Simulation summary

dissociation of adsorbed SiH₃N(CH₃)₂ into SiH₂N(CH₃)₂* and H* on Si-terminated CoSi₂(111) bearing 3.4 acetylacetonate per nm², 1.49 nm² cell, acac: acetylacetonate / rev-vdW-DF2 (remark: the layer has a lower arrangement that the search missed; the surface itself rearranges; counts from the reactant's rearranged layer; the top may be too high, as its layer is in a higher form than the reactant's) / Si-H distance in the transition state (breaking bond) 2.81 Å / magnitude of the transition state's imaginary frequency (rigid slab) 742 cm-1 / net Bader charge on the adsorbate in the transition state -0.58 e / zero-point correction to the forward barrier 0.01 eV
dissociation Si₃H₈* → SiH₃SiH₂SiH₂* + H* on the mixed Ru/Si-terminated RuSi(110) surface (CsCl structure) precovered with 3.1 PF₃ per nm², 0.97 nm² cell / rev-vdW-DF2 / Si-H distance in the transition state (breaking bond) 1.78 Å / magnitude of the transition state's imaginary frequency (rigid slab) 57 cm-1 / net Bader charge on the adsorbate in the transition state 0.37 e / zero-point correction to the forward barrier -0.10 eV
reaction Si2H6* → SiH3SiH2* + H* on Si-terminated C54-TiSi2(111) precovered with 3.9 (Cp) per nm², 1.82 nm² cell / rev-vdW-DF2 (remark: the layer has a lower arrangement that the search missed; the saddle has no imaginary mode on a rigid slab; getting through the layer probably has a higher barrier) / Si-H distance in the transition state (breaking bond) 2.52 Å / net Bader charge on the adsorbate in the transition state -0.96 e / zero-point correction to the forward barrier -0.09 eV
SiH₄* + I* → SiH₃* + HI* on TaSi₂(101̄2) (Si termination, precovered with 6.5 I per nm²), 1.53 nm² cell / rev-vdW-DF2 (remark: the barrier may be far too high, as the path may not begin at the reactant's lowest pose; the surface itself rearranges; the search may have missed a lower arrangement of the layer) / Si-H distance in the transition state (breaking bond) 1.77 Å / H-I distance in the transition state (forming bond) 2.09 Å / magnitude of the transition state's imaginary frequency (rigid slab) 798 cm-1 / net Bader charge on the adsorbate in the transition state -0.65 e / zero-point correction to the forward barrier -0.06 eV
the reaction SiHBr3* → SiBr3* + H* on Mo/Si-terminated tetragonal MoSi2(110) / rev-vdW-DF2 (remark: it probably has a faster way to split; the saddle is mainly another motion than the bond's breaking) / Si-H distance in the transition state (breaking bond) 2.54 Å / magnitude of the transition state's imaginary frequency (rigid slab) 16 cm-1 / net Bader charge on the adsorbate in the transition state -0.88 e / zero-point correction to the forward barrier -0.05 eV